Calculated properties

- 8H-silicon carbide, +1.6% biaxial strain in the (0001) plane, other dimensions held: Tersoff (force field) elastic strain energy 9.478 meV atom⁻¹, mean in-plane normal stress in the tension-positive convention 9.347 GPa